Relaxed structures from a DFT study of an N vacancy near the interface of Al2SiO5 on GaN(0001)

They can include metastable forms and reference structures, such as a clean host or a free molecule. Learned potentials proposed many of the starting structures, and made any amorphous part.

A periodic cell (Al30Ga75H4N74O76Si15, net moment 1 μB), relaxed in r2SCAN:
274
Lattice="11.4785 0 0 -0.4415 11.47 0 0.5053 -0.5656 23.5528" pbc="T T T"
N 3.581 0.902 0.021
N 0.989 10.118 0.046
N 0.455 1.647 0.059
N 2.674 3.942 0.071
N 8.059 5.545 0.094
N 10.28 7.832 0.073
N 7.228 8.578 0.061
N 9.373 10.853 0.081
Ga 8.455 0.712 0.501
Ga 5.379 1.474 0.487
Ga 7.564 3.721 0.548
Ga 4.493 4.481 0.543
Ga 3.639 7.507 0.549
Ga 1.407 5.281 0.629
Ga 9.862 5.992 0.623
Ga 5.845 9.817 0.569
Ga 2.814 10.534 0.593
Ga 2.234 2.17 0.679
Ga 10.681 2.992 0.651
Ga 6.668 6.805 0.652
Ga 0.585 8.313 0.667
Ga 8.93 9.063 0.732
Ga -0.338 11.362 0.72
N 8.473 0.681 2.483
N 5.395 1.418 2.466
N 7.594 3.735 2.516
N 4.487 4.421 2.496
N 5.851 9.869 2.531
N 2.282 2.161 2.602
N 10.688 2.973 2.596
N 1.42 5.287 2.581
N 9.806 6.032 2.583
N 6.673 6.787 2.627
N 3.64 7.524 2.566
N 0.572 8.313 2.603
N 8.943 9.083 2.647
N 2.761 10.594 2.554
N -0.348 11.36 2.637
Ga 5.833 3.197 3.143
Ga 6.718 0.176 3.169
Ga 3.643 0.906 3.19
Ga 8.908 2.465 3.175
Ga 2.728 3.967 3.176
Ga 11.133 4.764 3.219
Ga 8.022 5.523 3.207
Ga 4.906 6.175 3.215
Ga 10.278 7.806 3.241
Ga 7.149 8.581 3.218
Ga 4.09 9.323 3.181
Ga 1.007 10.102 3.24
Ga 9.348 10.886 3.229
Ga 0.521 1.685 3.25
Ga 1.902 7.046 3.254
N 6.729 0.206 5.13
N 3.633 0.933 5.149
N 8.924 2.489 5.132
N 5.837 3.232 5.101
N 2.719 3.98 5.133
N 4.094 9.379 5.139
N 0.537 1.699 5.195
N 11.131 4.784 5.165
N 7.974 5.577 5.166
N 1.968 7.065 5.2
N 10.3 7.833 5.188
N 7.184 8.635 5.162
N 0.999 10.121 5.188
N 9.374 10.904 5.174
Ga 4.511 4.572 5.638
Ga 11.582 -0.086 5.833
Ga 8.491 0.709 5.793
Ga 5.39 1.467 5.774
Ga 2.313 2.208 5.808
Ga 10.692 2.991 5.787
Ga 7.587 3.762 5.764
Ga 1.44 5.285 5.791
Ga 9.788 6.057 5.784
Ga 6.595 6.89 5.814
Ga 3.801 7.573 5.826
Ga 0.605 8.335 5.834
Ga 8.952 9.111 5.803
Ga 5.848 9.896 5.793
Ga 2.763 10.623 5.821
N 4.514 4.557 7.644
N 8.506 0.702 7.743
N 5.385 1.481 7.721
N 10.703 2.989 7.737
N 7.607 3.749 7.716
N 1.44 5.289 7.738
N 9.836 6.051 7.724
N 5.837 9.89 7.748
N 11.578 -0.085 7.798
N 2.315 2.218 7.776
N 6.717 6.819 7.762
N 3.655 7.581 7.771
N 0.58 8.367 7.785
N 8.943 9.108 7.756
N 2.757 10.627 7.787
Ga 6.724 0.219 8.345
Ga 5.817 3.28 8.328
Ga 8.06 5.547 8.313
Ga 3.647 0.935 8.408
Ga 0.531 1.711 8.393
Ga 8.94 2.489 8.371
Ga 2.772 4.026 8.36
Ga 11.159 4.771 8.356
Ga 4.953 6.296 8.414
Ga 1.899 7.068 8.393
Ga 10.284 7.835 8.367
Ga 7.167 8.608 8.379
Ga 4.083 9.348 8.438
Ga 9.359 10.883 8.428
Ga 1.001 10.148 8.476
N 8.082 5.56 10.24
N 6.718 0.245 10.267
N 8.952 2.505 10.333
N 5.812 3.287 10.285
N 2.755 4.019 10.341
N 11.175 4.766 10.309
N 1.905 7.066 10.329
N 10.315 7.824 10.305
N 7.153 8.589 10.319
N 3.644 0.926 10.379
N 0.509 1.705 10.357
N 4.944 6.27 10.369
N 4.08 9.314 10.389
N 9.316 10.871 10.408
N 0.987 10.181 10.493
Ga 7.597 3.807 10.844
Ga 5.408 1.487 10.924
Ga 2.295 2.221 10.877
Ga 9.839 6.051 10.857
Ga 6.726 6.792 10.891
Ga 5.852 9.904 10.909
Ga 11.495 -0.052 11.05
Ga 8.446 0.729 10.964
Ga 10.703 3.018 10.976
Ga 4.505 4.52 11.047
Ga 1.443 5.309 10.955
Ga 0.59 8.332 10.951
Ga 8.922 9.032 11.016
Ga 3.647 7.537 11.12
Ga 2.823 10.605 11.12
H 9.049 8.67 12.494
O 6.01 10.385 12.615
O 2.24 2.104 12.741
O 7.57 3.842 12.694
O 9.798 5.685 12.704
O 6.843 6.417 12.678
O 8.357 1.1 12.834
O 5.459 1.834 12.786
O 0.962 8.188 12.764
O 11.094 0.382 12.904
O 11.106 3.167 12.884
O 4.162 4.175 12.914
O 1.194 5.462 12.861
O 3.574 7.091 12.9
O 3.308 10.438 12.886
Al 7.114 2.273 13.404
Al 0.623 1.788 13.511
Al 11.147 4.842 13.487
Al 8.193 5.439 13.502
Al 3.871 2.25 13.598
Al 2.156 6.668 13.794
Al 9.512 0.193 13.885
O 8.142 10.104 14.01
Si 6.455 10.095 14.099
Si 0.554 8.833 14.192
Al 6.354 7.054 14.282
Si 4.28 4.774 14.449
O 1.335 10.22 14.445
Si 2.876 10.804 14.38
O 10.497 8.901 14.487
O 3.469 0.903 14.642
O 8.13 7.046 14.618
O 5.941 8.663 14.615
O 5.563 5.609 14.849
O 8.75 4.483 14.876
Al 8.836 8.644 14.85
O 7.104 2.41 15.076
O 4.091 3.26 15.133
O 2.951 5.521 15.102
O 1.157 7.55 15.089
O 6.483 -0.272 15.172
O 0.794 1.732 15.185
O 11.193 5.252 15.264
O 9.735 0.759 15.469
O 3.554 10.284 15.844
Si 9.761 4.759 16.027
Al 0.096 6.759 16.437
O 8.619 9.243 16.421
Al 1.057 0.823 16.568
Si 6.668 2.44 16.572
Al 5.612 -0.37 16.656
Al 3.621 2.404 16.743
O 5.299 1.525 16.839
O 10.105 3.37 16.851
O 0.755 10.578 16.878
Al 9.49 1.38 17.011
O 1.771 3.519 16.965
Al 2.78 5.052 16.968
O 9.694 6.113 16.957
O 6.609 3.892 17.221
O 2.683 0.981 17.297
O 1.459 6.185 17.422
O 11.152 8.151 17.409
Al 2.652 10.641 17.393
O 7.766 1.598 17.517
Al 11.715 3.246 17.701
O 4.006 3.887 17.748
O 3.887 6.611 17.693
O 6.706 6.783 17.732
Si 8.14 9.703 17.837
O 6.525 10.128 17.764
O 11.307 1.393 17.88
Si 0.386 9.426 17.977
O 9.357 -0.277 18.24
Al 8.428 6.734 18.227
O 2.022 9.059 18.197
O 4.206 10.809 18.22
Si 5.317 6.895 18.523
Al 2.408 7.327 18.452
Al 5.56 4.074 18.594
O 8.44 8.443 18.824
O 11.312 4.102 19.161
Al 5.434 10.057 19.221
O 11.24 10.199 19.214
Al 10.744 0.153 19.25
O 8.818 5.303 19.269
O 4.959 8.298 19.281
Al 7.542 1.709 19.378
O 9.165 2.532 19.419
O 5.38 5.578 19.549
O 6.2 2.801 19.632
Si 9.751 4.079 19.654
O 7.089 0.061 19.969
O 2.06 6.954 20.054
O 10.673 0.891 20.907
O 5.343 10.008 21.089
O 1.743 -0.387 21.307
O 7.671 1.963 21.328
O 1.403 2.55 21.299
O 10.109 3.8 21.285
O 2.316 4.712 21.302
O 9.382 7.279 21.311
O 4.605 2.614 21.404
O 6.348 7.479 21.351
O 2.923 9.026 21.371
O 8.035 9.827 21.35
Al 9.434 2.129 21.546
Si 6.242 2.919 21.498
O 6.7 4.463 21.494
Al 5.665 5.855 21.501
O 0.28 6.013 21.476
Si 2.412 6.339 21.495
O 4.046 6.66 21.503
Al 4.604 8.417 21.533
O 0.222 8.635 21.457
Si 6.753 10.779 21.481
Al 0.449 4.219 21.566
Al 7.924 8.112 21.709
Al 0.822 0.974 21.757
Al 3.037 3.188 21.778
Si 1.513 9.575 21.822
Si 10.868 7.301 21.867
H 4.035 0.33 22.553
H 8.517 5.006 22.626
H 9.882 10.208 22.615
N 7.177 -0.361 23.253
N 9.461 1.921 23.436
N 6.314 2.666 23.399
N 2.313 6.505 23.377
N 11.679 4.158 23.514
N 5.466 5.69 23.525
N 4.626 8.713 23.505

A periodic cell (Al30Ga75H4N74O76Si15, charge -2, net moment 1 μB), relaxed in r2SCAN:
274
Lattice="11.4785 0 0 -0.4415 11.47 0 0.5053 -0.5656 23.5528" pbc="T T T"
N 3.58 0.879 0.006
N 0.449 1.626 0.05
N 2.657 3.917 0.04
N 0.987 10.096 0.042
N 8.053 5.527 0.085
N 10.276 7.811 0.066
N 7.223 8.557 0.061
N 9.369 10.831 0.079
Ga 8.45 0.684 0.524
Ga 5.378 1.456 0.479
Ga 4.487 4.447 0.508
Ga 7.555 3.71 0.562
Ga 1.401 5.261 0.625
Ga 9.853 5.974 0.632
Ga 3.649 7.474 0.588
Ga 5.843 9.795 0.587
Ga 2.814 10.513 0.605
Ga 2.234 2.148 0.671
Ga 10.688 2.976 0.669
Ga 6.656 6.779 0.677
Ga 0.584 8.288 0.673
Ga 8.925 9.04 0.741
Ga -0.342 11.342 0.725
N 5.399 1.388 2.449
N 4.474 4.345 2.415
N 8.475 0.668 2.492
N 7.59 3.727 2.516
N 5.854 9.851 2.536
N 2.272 2.132 2.587
N 10.69 2.965 2.602
N 1.418 5.276 2.569
N 9.799 6.019 2.587
N 6.654 6.767 2.629
N 3.66 7.488 2.573
N 0.579 8.292 2.603
N 8.944 9.066 2.65
N 2.763 10.571 2.554
N -0.349 11.342 2.636
Ga 5.824 3.173 3.135
Ga 6.717 0.158 3.178
Ga 3.645 0.889 3.189
Ga 8.904 2.461 3.186
Ga 2.728 3.943 3.159
Ga 11.135 4.761 3.232
Ga 8.002 5.524 3.233
Ga 7.144 8.553 3.239
Ga 4.093 9.292 3.201
Ga 1.01 10.085 3.248
Ga 9.347 10.869 3.243
Ga 0.52 1.669 3.259
Ga 4.891 6.063 3.31
Ga 1.927 7.03 3.274
Ga 10.283 7.793 3.253
N 6.737 0.215 5.134
N 3.631 0.94 5.145
N 8.926 2.503 5.138
N 5.842 3.209 5.088
N 2.697 3.966 5.114
N 4.096 9.419 5.145
N 0.534 1.697 5.199
N 11.129 4.799 5.174
N 7.941 5.609 5.188
N 2.019 7.073 5.217
N 10.316 7.837 5.197
N 7.209 8.668 5.171
N 1.002 10.121 5.194
N 9.382 10.913 5.182
Ga 4.52 4.635 5.499
Ga 11.588 -0.085 5.841
Ga 8.496 0.72 5.795
Ga 5.389 1.473 5.773
Ga 2.314 2.216 5.803
Ga 10.696 3.002 5.788
Ga 7.573 3.783 5.758
Ga 1.459 5.299 5.787
Ga 9.767 6.067 5.79
Ga 0.636 8.325 5.84
Ga 8.964 9.117 5.812
Ga 5.856 9.909 5.798
Ga 2.767 10.632 5.825
Ga 6.487 6.965 5.857
Ga 3.932 7.588 5.875
N 4.522 4.592 7.598
N 5.388 1.496 7.724
N 10.708 3.003 7.744
N 7.611 3.766 7.719
N 1.446 5.307 7.743
N 9.844 6.066 7.736
N 11.585 -0.071 7.811
N 8.512 0.716 7.75
N 2.319 2.235 7.777
N 6.739 6.845 7.816
N 3.646 7.616 7.829
N 0.583 8.38 7.797
N 8.953 9.126 7.772
N 5.843 9.908 7.765
N 2.76 10.646 7.797
Ga 6.727 0.237 8.348
Ga 5.808 3.312 8.299
Ga 2.796 4.049 8.332
Ga 8.066 5.565 8.315
Ga 3.649 0.955 8.405
Ga 0.539 1.726 8.394
Ga 8.941 2.506 8.367
Ga 11.169 4.786 8.352
Ga 4.957 6.318 8.406
Ga 1.905 7.087 8.404
Ga 10.291 7.851 8.374
Ga 7.178 8.629 8.398
Ga 9.365 10.899 8.437
Ga 4.086 9.372 8.458
Ga 1.007 10.159 8.483
N 6.725 0.265 10.279
N 8.957 2.521 10.339
N 5.816 3.307 10.274
N 2.764 4.035 10.334
N 11.183 4.781 10.317
N 8.092 5.575 10.253
N 10.323 7.841 10.322
N 7.163 8.614 10.347
N 3.647 0.945 10.385
N 0.514 1.72 10.37
N 4.95 6.287 10.38
N 1.909 7.082 10.351
N 4.09 9.339 10.417
N 9.322 10.888 10.427
N 0.994 10.195 10.516
Ga 7.599 3.822 10.832
Ga 5.41 1.513 10.911
Ga 2.301 2.242 10.872
Ga 1.455 5.321 10.948
Ga 9.847 6.065 10.854
Ga 6.731 6.809 10.885
Ga 5.86 9.928 10.921
Ga 8.453 0.749 10.97
Ga 10.707 3.034 10.972
Ga 4.51 4.537 11.032
Ga 0.598 8.347 10.964
Ga 8.933 9.05 11.032
Ga 11.5 -0.037 11.063
Ga 3.658 7.554 11.124
Ga 2.829 10.628 11.129
H 9.06 8.691 12.516
O 6.011 10.409 12.634
O 2.243 2.13 12.749
O 7.569 3.867 12.69
O 9.806 5.709 12.714
O 6.852 6.445 12.684
O 5.454 1.857 12.783
O 0.977 8.201 12.793
O 11.088 0.406 12.93
O 8.356 1.129 12.851
O 11.108 3.189 12.899
O 4.166 4.201 12.915
O 1.209 5.484 12.868
O 3.588 7.126 12.918
O 3.316 10.482 12.906
Al 7.106 2.301 13.393
Al 0.626 1.81 13.512
Al 11.162 4.867 13.475
Al 8.195 5.46 13.492
Al 3.874 2.283 13.595
Al 2.154 6.71 13.787
Al 9.509 0.236 13.912
O 8.146 10.14 14.029
Si 6.459 10.121 14.113
Si 0.563 8.86 14.213
Al 6.362 7.078 14.282
Si 4.278 4.807 14.443
Si 2.878 10.843 14.392
O 10.507 8.927 14.512
O 1.335 10.256 14.454
O 8.138 7.074 14.626
O 5.955 8.685 14.635
O 3.469 0.944 14.665
O 8.723 4.51 14.883
O 5.559 5.641 14.855
Al 8.84 8.674 14.853
O 7.068 2.432 15.065
O 4.088 3.293 15.133
O 2.95 5.551 15.103
O 1.164 7.58 15.116
O 6.478 -0.255 15.192
O 0.793 1.729 15.189
O 11.191 5.274 15.256
O 9.723 0.787 15.507
O 3.547 10.307 15.855
Si 9.759 4.776 16.011
Al 0.099 6.766 16.445
O 8.631 9.275 16.427
Al 1.026 0.789 16.555
Si 6.628 2.435 16.559
Al 5.604 -0.355 16.672
Al 3.575 2.408 16.719
O 5.256 1.53 16.829
O 10.118 3.375 16.806
O 1.787 3.522 16.919
O 0.745 10.55 16.878
Al 9.465 1.443 17.043
Al 2.792 5.062 16.958
O 9.697 6.119 16.956
O 6.59 3.883 17.219
O 2.65 0.974 17.299
O 1.462 6.181 17.425
O 11.15 8.135 17.447
Al 2.643 10.645 17.404
O 7.709 1.557 17.484
Al 0.252 3.235 17.653
O 3.883 6.597 17.689
O 6.712 6.769 17.727
O 3.99 3.875 17.756
Si 8.136 9.708 17.845
O 6.516 10.12 17.772
O 11.312 1.389 17.867
Si 0.381 9.418 17.998
Al 8.431 6.719 18.233
O 2.02 9.056 18.216
O 4.197 10.813 18.233
O 9.331 -0.27 18.273
Si 5.321 6.878 18.515
Al 2.41 7.32 18.465
Al 5.546 4.052 18.596
O 8.439 8.433 18.812
O 11.322 4.089 19.109
Al 10.732 0.17 19.247
O 9.186 2.505 19.238
O 8.829 5.271 19.249
O 4.952 8.286 19.249
Al 5.423 10.041 19.226
O 11.229 10.213 19.216
Al 7.559 1.689 19.359
O 5.38 5.563 19.537
O 6.212 2.779 19.616
Si 9.761 4.029 19.596
O 7.062 0.06 19.982
O 2.044 6.939 20.062
O 10.667 0.886 20.909
O 5.337 9.98 21.086
O 10.11 3.728 21.224
O 1.737 -0.413 21.3
O 7.733 1.995 21.268
O 1.403 2.529 21.273
O 2.301 4.7 21.284
O 9.37 7.278 21.299
O 6.343 7.469 21.338
O 8.027 9.807 21.331
O 4.612 2.649 21.369
O 0.224 5.974 21.448
O 0.224 8.606 21.448
O 2.923 9.009 21.367
Si 6.263 2.918 21.474
O 6.722 4.462 21.464
Al 5.671 5.842 21.511
Si 2.428 6.323 21.497
O 4.052 6.644 21.478
Si 6.746 10.756 21.481
Al 9.457 2.093 21.62
Al 0.439 4.199 21.562
Al 4.6 8.399 21.565
Al 7.914 8.098 21.723
Al 0.828 0.955 21.755
Al 3.031 3.177 21.757
Si 1.51 9.55 21.826
Si 10.855 7.277 21.862
H 4.032 0.297 22.538
H 8.501 4.992 22.618
H 9.875 10.188 22.613
N 7.177 -0.376 23.241
N 6.326 2.638 23.348
N 2.312 6.486 23.359
N 9.46 1.899 23.471
N 11.667 4.136 23.499
N 5.464 5.666 23.5
N 4.624 8.684 23.511

A periodic cell (Al30Ga75H4N74O76Si15, charge +3), relaxed in r2SCAN:
274
Lattice="11.4785 0 0 -0.4415 11.47 0 0.5053 -0.5656 23.5528" pbc="T T T"
N 8.092 5.532 0.037
Ga 3.672 7.546 0.029
N 1.067 10.118 0.024
N 3.623 0.908 0.062
N 0.503 1.663 0.075
N 2.73 3.953 0.082
N 10.358 7.823 0.063
N 9.44 10.856 0.058
Ga 8.513 0.709 0.486
Ga 5.425 1.453 0.503
Ga 7.591 3.705 0.508
Ga 5.93 9.819 0.526
Ga 10.698 2.989 0.63
Ga 4.505 4.459 0.621
Ga 1.46 5.279 0.642
Ga 9.91 5.984 0.606
Ga 6.799 6.856 0.61
Ga 2.87 10.552 0.608
Ga 2.276 2.178 0.697
N 4.919 6.359 0.684
Ga 0.644 8.331 0.674
Ga 8.978 9.065 0.67
Ga -0.276 11.364 0.701
N 8.516 0.67 2.472
N 5.44 1.403 2.494
N 7.634 3.722 2.506
N 5.893 9.836 2.512
N 2.323 2.167 2.626
N 10.719 2.965 2.583
N 4.541 4.412 2.631
N 1.487 5.283 2.595
N 9.882 6.018 2.565
Ga 4.99 6.293 2.648
N 6.857 6.803 2.609
N 0.647 8.302 2.605
N 9 9.088 2.602
N 2.822 10.559 2.571
N -0.292 11.35 2.625
Ga 6.766 0.155 3.155
Ga 3.681 0.901 3.198
Ga 0.551 1.68 3.233
Ga 8.943 2.45 3.166
Ga 5.886 3.184 3.158
Ga 2.78 3.966 3.209
Ga 11.185 4.742 3.207
Ga 8.109 5.489 3.17
Ga 10.317 7.803 3.214
Ga 7.219 8.582 3.191
Ga 9.397 10.883 3.2
Ga 1.902 7.012 3.339
Ga 4.167 9.359 3.294
Ga 1.052 10.096 3.251
N 3.796 7.45 3.515
N 6.76 0.175 5.125
N 8.935 2.462 5.13
N 5.874 3.208 5.137
N 8.074 5.495 5.144
N 3.637 0.974 5.164
N 0.532 1.692 5.186
N 2.725 4 5.173
N 11.157 4.735 5.159
N 10.236 7.831 5.169
N 7.158 8.617 5.154
N 4.092 9.523 5.243
N 0.995 10.126 5.2
N 9.378 10.898 5.155
N 1.726 7.054 5.27
Ga 3.476 7.751 5.624
Ga 11.576 -0.085 5.836
Ga 8.505 0.695 5.803
Ga 5.422 1.388 5.795
Ga 2.272 2.181 5.831
Ga 10.688 2.964 5.803
Ga 7.63 3.713 5.805
Ga 9.883 6.026 5.791
Ga 8.959 9.141 5.811
Ga 4.438 4.141 5.891
Ga 1.407 5.263 5.859
Ga 7.071 6.898 5.878
Ga 0.486 8.375 5.875
Ga 5.858 9.9 5.853
Ga 2.726 10.697 5.878
N 3.66 7.543 7.604
N 8.496 0.684 7.75
N 5.391 1.448 7.738
N 7.61 3.72 7.742
N 4.505 4.487 7.735
N 9.829 6.034 7.728
N 6.716 6.79 7.718
N 11.559 -0.093 7.794
N 2.303 2.196 7.79
N 10.697 2.969 7.752
N 1.428 5.258 7.782
N 0.545 8.363 7.81
N 8.926 9.089 7.757
N 5.849 9.87 7.78
N 2.732 10.619 7.822
Ga 6.73 0.193 8.393
Ga 3.644 0.922 8.437
Ga 0.517 1.687 8.423
Ga 8.947 2.454 8.409
Ga 5.851 3.22 8.404
Ga 2.72 3.986 8.44
Ga 11.14 4.747 8.393
Ga 8.069 5.501 8.353
Ga 4.927 6.288 8.366
Ga 1.889 7.06 8.363
Ga 10.26 7.818 8.405
Ga 7.164 8.602 8.421
Ga 4.076 9.314 8.39
Ga 9.348 10.871 8.442
Ga 0.966 10.139 8.494
N 6.712 0.21 10.312
N 5.808 3.255 10.325
N 11.147 4.75 10.327
N 8.057 5.537 10.257
N 4.921 6.253 10.317
N 1.886 7.058 10.299
N 10.275 7.805 10.333
N 7.137 8.556 10.342
N 4.068 9.279 10.338
N 3.642 0.908 10.391
N 0.5 1.679 10.383
N 8.94 2.477 10.364
N 2.723 3.985 10.383
N 9.297 10.856 10.399
N 0.944 10.157 10.485
Ga 2.285 2.178 10.923
Ga 7.591 3.781 10.888
Ga 9.813 6.032 10.89
Ga 6.694 6.764 10.909
Ga 5.824 9.869 10.941
Ga 8.443 0.699 11.007
Ga 5.405 1.454 10.963
Ga 10.693 2.997 10.998
Ga 4.488 4.503 11.04
Ga 1.418 5.304 10.961
Ga 0.561 8.311 10.951
Ga 8.902 9.03 11.046
Ga 2.785 10.566 11.038
Ga 11.462 -0.079 11.073
Ga 3.624 7.521 11.097
H 9.035 8.83 12.548
O 7.56 3.81 12.728
O 9.759 5.665 12.723
O 6.782 6.372 12.688
O 5.954 10.286 12.669
O 5.471 1.806 12.814
O 2.255 1.943 12.785
O 1.149 5.471 12.841
O 0.85 8.154 12.781
O 3.159 10.31 12.806
O 11.026 0.349 12.917
O 8.337 1.034 12.881
O 11.117 3.145 12.888
O 4.122 4.127 12.874
O 3.518 7.078 12.867
Al 7.125 2.242 13.441
Al 0.583 1.736 13.507
Al 11.124 4.826 13.491
Al 8.158 5.426 13.536
Al 3.876 2.174 13.608
Al 2.075 6.718 13.762
Al 9.47 0.12 13.957
Si 0.411 8.827 14.195
Si 6.358 10.027 14.178
O 8.046 10.061 14.191
Al 6.267 6.997 14.297
O 1.106 10.296 14.327
Si 2.698 10.691 14.268
Si 4.174 4.744 14.396
O 3.736 0.711 14.643
O 8.04 6.999 14.649
O 10.371 8.828 14.574
O 5.848 8.593 14.687
O 5.465 5.544 14.843
O 8.732 4.45 14.883
O 2.857 5.524 15.034
Al 8.719 8.584 15.017
O 7.137 2.301 15.122
O 3.919 3.231 15.088
O 1.103 7.601 15.105
O 6.352 -0.326 15.225
O 0.864 1.692 15.16
O 11.188 5.238 15.257
O 9.799 0.678 15.541
O 3.264 10.094 15.713
Si 9.76 4.724 16.019
Al 4.975 0.015 16.151
Al 11.52 6.766 16.444
Al 0.937 0.745 16.537
Si 6.655 2.445 16.598
O 8.561 9.035 16.649
O 5.169 1.709 16.8
Al 3.411 2.514 16.76
O 10.102 3.352 16.84
O 1.757 3.505 16.927
Al 2.715 5.102 16.862
O 9.695 6.098 16.933
O 0.638 10.503 16.884
Al 9.422 1.235 17.094
O 2.637 0.916 17.157
O 6.619 3.925 17.192
Al 2.512 10.535 17.315
O 1.439 6.202 17.401
O 3.88 6.707 17.464
O 11.104 8.093 17.518
O 7.718 1.631 17.617
O 6.757 6.929 17.628
Al 11.692 3.226 17.673
O 3.934 3.994 17.688
O 11.333 1.393 17.904
O 4.172 10.801 17.895
Si 0.315 9.39 18.05
Si 8.236 9.624 18.082
Al 8.484 6.757 18.194
O 1.969 9.052 18.227
O 9.479 -0.312 18.251
Si 5.3 6.998 18.256
O 6.751 10.149 18.257
Al 2.432 7.341 18.375
Al 5.488 4.093 18.477
Al 5.257 9.994 18.987
O 11.363 4.193 19.083
O 8.578 8.336 19.058
O 4.82 8.279 19.184
Al 10.8 0.189 19.308
O 8.809 5.324 19.279
O 5.356 5.675 19.298
O 11.252 10.196 19.3
O 9.26 2.603 19.414
Al 7.574 2.025 19.451
Si 9.835 4.156 19.646
O 6.089 2.944 19.655
O 2.248 6.942 19.994
O 7.731 0.613 20.517
O 5.509 10.201 20.829
O 10.722 0.962 20.925
Al 5.574 6.047 20.988
O 6.39 7.556 21.207
O 1.74 -0.352 21.316
O 1.474 2.568 21.316
O 10.242 3.857 21.26
O 2.47 4.692 21.281
O 9.507 7.176 21.322
O 3.019 9.196 21.262
O 8.149 9.818 21.338
O 7.74 2.862 21.363
O 0.358 8.598 21.432
Al 4.681 8.632 21.414
Al 9.4 2.191 21.479
O 4.603 2.292 21.462
O 0.493 6.031 21.468
Si 2.353 6.31 21.453
Al 8.045 8.099 21.511
Si 6.932 10.843 21.468
Si 6.102 3.017 21.591
Al 0.544 4.182 21.579
O 4.081 6.781 21.601
Al 0.842 1.013 21.775
Al 3.134 3.142 21.782
O 5.822 4.6 21.786
Si 1.588 9.623 21.794
Si 10.985 7.291 21.868
H 4.092 0.377 22.593
H 8.632 4.977 22.569
H 9.935 10.234 22.59
N 7.236 -0.379 23.258
N 9.474 1.914 23.393
N 2.327 6.504 23.351
N 4.701 8.8 23.405
N 6.31 2.668 23.462
N 11.737 4.162 23.515
N 7.795 8.015 23.493
